First-principles data

Q: What does HSE06 on r2SCAN geometries give for substitutional Ni on the Si site at the C core of the Lomer edge dislocation in silicon carbide (SiC) (space group F-43m) (Burgers vector 1/2⟨110⟩, line along ⟨110⟩, glide plane (001), core structure: 5/7 ring, one defect per 12.3 Å of line) (remark: the same calculation in r2SCAN missed its lab check in Si; the crystal between the cell's cores is strongly sheared)?
A: The E_b to the dislocation (E_b > 0 attractive), E_F − E_VBM = 0.34 eV is 1.74 eV and the E_b to the dislocation (E_b > 0 attractive), E_F − E_VBM = 2.18 eV is 1.82 eV.

Task: estimate the DFT (r2SCAN) result for interstitial He at the perfect 60° dislocation in silicon (Si) (space group Fd-3m) (Burgers vector 1/2⟨110⟩, line along ⟨110⟩, glide plane (111), core structure: glide set, with a 5/7 ring and its core atoms paired along the line, one defect per 15.4 Å of line) (remark: this method missed its lab check).
Answer: E_b to the dislocation (E_b > 0 attractive), E_F − E_VBM = 0.21 eV 0.80 eV and E_b to the dislocation (E_b > 0 attractive), E_F − E_VBM = 0.34 eV 0.80 eV

Q: What does DFT-PBEsol give for O interstitial at the 1/3⟨11-20⟩{1-100} edge dislocation in zirconium (Zr) (space group P63/mmc) (b = 1/3⟨11-20⟩, line direction [0001], slip plane (1-100), one defect per 10.2 Å of dislocation line) (remark: the same calculation in r2SCAN missed its lab check in other metals)?
A: The segregation energy to the dislocation, sign chosen so that positive means attraction is 0.09 eV.

Q: What does HSE06 on r2SCAN geometries give for Ge_Ga at a perfect a-type screw dislocation in the basal plane in gallium nitride (GaN) (space group P63mc) (Burgers vector 1/3⟨11-20⟩, line along ⟨11-20⟩, core structure: shuffle set, in the middle of a six-membered ring, one defect per 12.7 Å of line) (remark: the same calculation in r2SCAN missed its lab check in Si)?
A: The E_b to the dislocation (E_b > 0 attractive), E_F − E_VBM = 0.16 eV is 0.09 eV and the E_b to the dislocation (E_b > 0 attractive), E_F − E_VBM = 2.98 eV is 0.75 eV.

Task: estimate the DFT (r2SCAN) result for Be on Al's site at the Al core of the 30° Shockley partial in AlSb (space group F-43m) (Burgers vector 1/6⟨112⟩, line along ⟨110⟩, glide plane (111), core structure: glide set, with its core atoms paired along the line, one defect per 17.5 Å of line) (remark: this method missed its lab check in Si; includes the potential of a charged line, which depends on the cell).
Answer: E_b to the dislocation (E_b > 0 attractive), E_F − E_VBM = 0.14 eV 0.85 eV and E_b to the dislocation (E_b > 0 attractive), E_F − E_VBM = 1 eV -0.11 eV

Q: What does HSE06 on r2SCAN geometries give for O_i at the 90° B-core Shockley partial in boron arsenide (BAs) (space group F-43m) (Burgers vector 1/6⟨112⟩, line along ⟨110⟩, glide plane (111), core structure: glide set, with the double-period reconstruction, one defect per 13.5 Å of line) (remark: the same calculation in r2SCAN missed its lab check in Si)?
A: The binding energy to the dislocation in charge state 0 (positive = attractive) is 2.34 eV.

Task: estimate the HSE06 on r2SCAN geometries result for C_In substitutional defect at a 90° Shockley partial with In core in indium phosphide (InP) (space group F-43m) (Burgers vector 1/6⟨112⟩, line along ⟨110⟩, glide plane (111), core structure: glide set, with the double-period reconstruction, one defect per 16.7 Å of line) (remark: the same calculation in r2SCAN missed its lab check in Si; the core shifts or is rebuilt, so it depends on the defects' spacing; includes the potential of a charged line, which depends on the cell).
Answer: E_b to the dislocation (E_b > 0 attractive), E_F − E_VBM = 0.82 eV 1.58 eV and E_b to the dislocation (E_b > 0 attractive), E_F − E_VBM = 1.35 eV 1.48 eV

Q: What does DFT (r2SCAN) give for interstitial Ni at the Ga core of the perfect 60° dislocation in GaP (space group F-43m) (Burgers vector 1/2⟨110⟩, line along ⟨110⟩, glide plane (111), core structure: glide set, with a 5/7 ring and a single period, one defect per 15.4 Å of line) (remark: this method missed its lab check in Si)?
A: The binding energy to the dislocation in charge state 0 (positive = attractive) is 0.76 eV.

Q: What does DFT (r2SCAN) give for substitutional Ge on the As site at the Ga-core 30° Shockley partial in gallium arsenide (GaAs) (space group F-43m) (Burgers vector 1/6⟨112⟩, line along ⟨110⟩, glide plane (111), core structure: glide set, with its core atoms paired along the line, one defect per 16.0 Å of line) (remark: this method missed its lab check in Si; includes the potential of a charged line, which depends on the cell)?
A: The E_b to the dislocation (E_b > 0 attractive), E_F − E_VBM = 0.18 eV is 0.58 eV and the E_b to the dislocation (E_b > 0 attractive), E_F − E_VBM = 0.88 eV is 0.06 eV.

Task: estimate the r2SCAN on PBEsol geometries result for W-site Re at an edge dislocation with b ∥ ⟨100⟩ in tungsten (W) (space group Im-3m) (b = ⟨100⟩, ξ ∥ ⟨011⟩, (011) glide plane, defect repeated periodically every 8.9 Å along the line) (remark: this method missed its lab check).
Answer: segregation energy to the dislocation, sign chosen so that positive means attraction 0.80 eV

Task: estimate the r2SCAN on PBEsol geometries result for substitutional V (Ta site) at the 1/2⟨111⟩ dislocation of edge character in tantalum (Ta) (space group Im-3m) (dislocation with b = 1/2⟨111⟩ lying along ⟨112⟩ in the (110) slip plane, defect–image distance 8.0 Å along the line) (remark: this method missed its lab check).
Answer: segregation energy to the dislocation, sign chosen so that positive means attraction 0.47 eV

Task: estimate the DFT (r2SCAN) result for Ni interstitial at the 30° Shockley partial dislocation in germanium (Ge) (space group Fd-3m) (Burgers vector 1/6⟨112⟩, line along ⟨110⟩, glide plane (111), core structure: glide set, with its core atoms paired along the line, one defect per 16.1 Å of line) (remark: this method missed its lab check in Si).
Answer: binding energy to the dislocation in charge state 0 (positive = attractive) 0.57 eV

Task: estimate the DFT (r2SCAN) result for Fe_Al at a perfect a-type screw dislocation in the basal plane in aluminum nitride (AlN) (space group P63mc) (Burgers vector 1/3⟨11-20⟩, line along ⟨11-20⟩, core structure: shuffle set, in the middle of a six-membered ring, one defect per 12.4 Å of line) (remark: this method missed its lab check in Si).
Answer: E_b to the dislocation (E_b > 0 attractive), E_F − E_VBM = 0.28 eV 1.06 eV and E_b to the dislocation (E_b > 0 attractive), E_F − E_VBM = 4.6 eV 1.56 eV

Q: What does r2SCAN on PBEsol geometries give for interstitial helium atom at the 1/2⟨111⟩ edge dislocation in niobium (Nb) (space group Im-3m) (dislocation with b = 1/2⟨111⟩ lying along ⟨112⟩ in the (110) slip plane, defect–image distance 8.0 Å along the line) (remark: this method missed its lab check in other metals)?
A: The segregation energy to the dislocation, sign chosen so that positive means attraction is 0.50 eV.

Task: estimate the HSE06 on r2SCAN geometries result for interstitial Na at the perfect basal screw dislocation in ZnO (space group P63mc) (Burgers vector 1/3⟨11-20⟩, line along ⟨11-20⟩, core structure: shuffle set, in the middle of a six-membered ring, one defect per 12.9 Å of line) (remark: the same calculation in r2SCAN missed its lab check in Si).
Answer: E_b to the dislocation (E_b > 0 attractive), E_F − E_VBM = 0.03 eV 0.31 eV and E_b to the dislocation (E_b > 0 attractive), E_F − E_VBM = 2.46 eV 0.31 eV

Q: What does HSE06 on r2SCAN geometries give for S_Sb substitutional defect at a 90° Shockley partial with Sb core in gallium antimonide (GaSb) (space group F-43m) (Burgers vector 1/6⟨112⟩, line along ⟨110⟩, glide plane (111), core structure: glide set, with the double-period reconstruction, one defect per 17.3 Å of line) (remark: the same calculation in r2SCAN missed its lab check in Si; includes the potential of a charged line, which depends on the cell; an electronic state is unsure)?
A: The binding energy to the dislocation (positive = attractive) for a mid-gap Fermi level, charge state -1 at the core and +1 in the bulk is 1.01 eV.